At the hybrid DFT (HSE06) level, manganese copper antimonide (MnCu5Sb) (P4/mmm, #123) (remark: doubtful: it includes the strain energy of another functional's geometry) shows an E_form of 0.10 eV atom⁻¹. At the DFT (PBEsol) level, intermetallic FeCo3Al2 (P4/mmm, #123) (+1% uniaxial strain along [001], other dimensions held) shows a calculated Eg of 0.00 eV. According to DFT (PBEsol), TaWNiAl (F-43m) (remark: without LO-TO splitting) has a highest Γ-point phonon frequency of 290 cm⁻¹. At the PBEsol+DMFT level, arsenopyrite-type RhSb2 shows a calculated Eg of 0.00 eV. At the WC level, intermetallic Ti3Ru4Ni2Al3 (P3m1, #156) (remark: doubtful: it includes the strain energy of another functional's geometry) shows a relative energy vs. the P-3m1 ordering with 67% heteroatomic pairs of 4.089 meV atom⁻¹. According to DFT (PBEsol), intermetallic Fe4CoNi15 (P4/mmm, #123) (-2% uniaxial strain along [110]) has a mean transverse strain ε_trans of 0.558 %. At the hybrid DFT (HSE06) level, sodium copper selenide (NaCuSe) (Cmme, #67) (-2% biaxial strain in the (001) plane) shows a calculated Eg of 2.92 eV. At the r2SCAN+D3(BJ) level, Rb2SrCaAsP (Pm, #6) (+3% uniaxial strain along [100], other dimensions held) shows a calculated Eg of 1.55 eV.